Calculations on Ga3AlSb4 in Amm2, No. 38 (uniaxially strained by +1.2% along [001]) with hybrid DFT (HSE06) yield a lowest optical phonon at the zone centre (negative if imaginary) of 46.42 cm⁻¹.
With PET-MAD-S 1.6 (machine-learned potential), we obtain for Sc4SnN2S in P-6m2, No. 187 a lowest optical phonon at the zone centre (negative if imaginary) of 65.51 cm⁻¹.
Calculations on YScCu2Ga2 in P-3m1, No. 164 (at 6 GPa) with DFT (r2SCAN) yield a lowest optical phonon at the zone centre (negative if imaginary) of 94.15 cm⁻¹.
Calculations on CdCuVO4 in Cm, No. 8 with PET-OMat-S (machine-learned potential) yield a lowest optical phonon at the zone centre (negative if imaginary) of 73.31 cm⁻¹.
Calculations on Zr3SnO8 in P-43m with HSE12s+SOC yield a lowest optical phonon at the zone centre (negative if imaginary) of 125.7 cm⁻¹.
With DFT (r2SCAN), we obtain for BaAuIn3 in I4mm, No. 107 (+1% equibiaxial strain in (110)) a lowest optical phonon at the zone centre (negative if imaginary) of 44.62 cm⁻¹.
Calculations on MgSiAsP in I2_12_12_1, No. 24 with DFT (PBEsol) yield a lowest optical phonon at the zone centre (negative if imaginary) of 90.26 cm⁻¹.
With DFT (r2SCAN), we obtain for Mg2Cd2STe3 in Cm (at 1 GPa) a lowest optical phonon at the zone centre (negative if imaginary) of 32.42 cm⁻¹, a mean electronic relative permittivity of 5.771 and a long-wavelength refractive index (mean over directions) of 2.402.
Calculations on Nb4Rh4Ga2BiSb in I-4, No. 82 with DFT (r2SCAN) yield a lowest optical phonon at the zone centre (negative if imaginary) of 94.31 cm⁻¹.
Calculations on FePtNi in I4mm, No. 107 (+2.4% (110) biaxial strain, out-of-plane dimension fixed) with DFT (r2SCAN) yield a lowest optical phonon at the zone centre (negative if imaginary) of 106.1 cm⁻¹.
Calculations on Mg2SeTe in I-42d, No. 122 (at 1.5 GPa) with DFT (PBEsol) yield a lowest optical phonon at the zone centre (negative if imaginary) of 53.29 cm⁻¹, a mean lattice thermal conductivity at 300 K of 5.500 W/(m K), a lattice thermal conductivity across the c axis at 300 K of 5.602 W/(m K), a lattice thermal conductivity along the c axis at 300 K of 5.295 W/(m K) and a mean lattice thermal conductivity at 300 K with a single isotope of each element of 5.655 W/(m K).
With PET-MAD-S 1.6 (machine-learned potential), we obtain for Ca2CdZnSe4 in Amm2, No. 38 a lowest optical phonon at the zone centre (negative if imaginary) of 37.13 cm⁻¹.
Calculations on Nb3Au2 in I4/mmm, No. 139 (+2.4% (001) biaxial strain, out-of-plane dimension fixed) with DFT (r2SCAN) yield a lowest optical phonon at the zone centre (negative if imaginary) of 81.43 cm⁻¹.
With DFT (r2SCAN), we obtain for LaCoAl4Ge2 in R-3m a lowest optical phonon at the zone centre (negative if imaginary) of 89.58 cm⁻¹.
With DFT (PBEsol), we obtain for 27R-SiC a lowest optical phonon at the zone centre (negative if imaginary) of 98.39 cm⁻¹, a mean electronic relative permittivity of 7.191, a long-wavelength refractive index (mean over directions) of 2.682 and a birefringence (extraordinary less ordinary index) of 0.054. When SiC (moissanite, P63mc) is measured, the refractive index is 2.69 (single crystal). When SiC (phase not stated) is measured, the electronic permittivity is 6.7 (table mostly at 300 K). When SiC (α (4H or 6H)) is measured, the size of the birefringence is 0.043 (single crystal, at 589 nm).
With DFT (r2SCAN), we obtain for BaPtSeO6 in P312 (on the lattice of BaPtTeO6) a lowest optical phonon at the zone centre (negative if imaginary) of 79.46 cm⁻¹, a mean electronic relative permittivity of 4.437, a long-wavelength refractive index (mean over directions) of 2.107 and a birefringence (extraordinary less ordinary index) of -0.479.